{"compound": "WMoO6", "system": "sheet, +1% uniaxial strain along a shortest lattice vector", "method": "PBEsol+U", "average electron effective mass [m0]": 0.33}